Formula, Case, Method, Hirshfeld partial charge on the Ir atom of the first reactant [e], "Bond distance d(Cl–H) (reactant 2, reacting bond) [Å]", "Cl-H Mayer BO (reacting bond, reactant 2)", Hirshfeld charge of the chlorine atom in the second reactant [e]
gas-phase OA reaction Ir(hfac)(CO) + HCl ⟶ IrH(hfac)Cl(CO), hfac: hexafluoroacetylacetonate, ωB97X-D3(BJ), 0.16, 1.28, 0.99, -0.13